HSEsol run on CuTaTi (P4/nmm), (100)-oriented surface, thickness t = 8.0 Å (remark: doubtful: it includes the strain energy of another functional's geometry) finished: surface energy per unit area = 2.45 J m-2